Within r2SCAN+rVV10, a top Zr atom (originally bonded to 6 F; already out on the surface, 6.4 Å from its lattice site) carrying 4 C2H5 (the surface has 4 F fewer) on ZrO2(-111) (monoclinic, fluorinated surface, 18.0 F/nm²) (in a rebuilt form of the surface, 1.33 nm² cell) (remark: includes a rearrangement of the surface; the surface has many rebuilt forms, and lower ones may exist; the surface is metastable, as it has a lower form) is found to have a Bader charge of the Zr atom of 2.21 e, a total Bader charge of the ligands of -1.82 e, an outward displacement of the Zr atom of 0.19 Å, a length of the Zr atom's shortest bond to the surface of 2.14 Å and a number of the Zr atom's remaining bonds to the surface of 1.